compound, space group, system, method, remark, "Marcus-theory energy barrier to hole capture, initial charge 0 [eV]"
wurtzite AlN, P63mc, "Pt atom occupying an Al lattice site, M_tot = 2 μ_B at q = +1, M_tot = 3 μ_B at q = 0", hybrid DFT (HSE06), "such barriers missed their lab check, and real ones can be far lower", 0.20